| Compound | Symmetry | Theory | Average volume per atom [Å^3/atom] |
|---|---|---|---|
| MgAuF5 | P-1 | r²SCAN | 14 |
| Cu5AuGa2 | I4/mmm | r²SCAN | 13 |
| K2DySbTe4 | P2/m | r²SCAN+rVV10 | 35 |
| La2Au4Zn3Al | P-4m2 | r²SCAN | 21 |
| HgSb2S4 | C2/m | r²SCAN+rVV10 | 25 |
| Na2PbTeO6 | Pnn2 | r²SCAN | 13 |
| C13H9BF2N2O | Cc | r²SCAN+rVV10 | 10 |
| Ca2NF | R3m | r²SCAN | 16 |
| PbHgMnO4 | Imma | r²SCAN+U | 14 |
| K3Na3VI8 | R-3m | r²SCAN+U+rVV10 | 39 |
| Ag4Cu6F19 | I23 | r²SCAN | 13 |
| PtTi2Te6 | P-31m | r²SCAN+rVV10 | 28 |
| NiHfTe2 | Cmce | r²SCAN+rVV10 | 24 |
| Ti5CrGa2 | P-4m2 | r²SCAN | 16 |
| Tl3TbTm2Se6 | C2/m | r²SCAN+rVV10 | 28 |
| Mg2ZnBi2 | Ibam | r²SCAN+rVV10 | 25 |